[Fe(NO3)(H2O)5]+ in water (octahedral, quintet, ligand bound by 1 O; ligand, in any protonation state: nitrate) was studied in B3LYP-D4/C-PCM with no outer waters, where its r(O–H) for the most positive H equals 0.971 angstrom, its vibrational ZPE equals 360.5 kJ mol⁻¹ and its coordination number of Fe equals 6.